Formula	System	Theory	Remark	Harmonic free energy of adsorption at 10 Pa (200 °C) [eV]	Harmonic free energy of adsorption at 10 Pa (300 °C) [eV]	Harmonic free energy of adsorption at 10 Pa (400 °C) [eV]
EtCpH/Mo(110)	EtCpH: 1-ethylcyclopentadiene	RPBE//rev-vdW-DF2	the same calculation in rev-vdW-DF2 missed its lab check on binding energies	0.58	0.89	1.19
adsorbed CH3C(CH2)OH on Ru(0001)	-	rev-vdW-DF2	this method missed its lab check on binding energies	-0.23	0.05	0.33
HN(CH3)2 on the Mo/Si-terminated (110) surface of tetragonal MoSi2	-	RPBE//rev-vdW-DF2	the same calculation in rev-vdW-DF2 missed its lab check on binding energies	0.82	1.07	1.33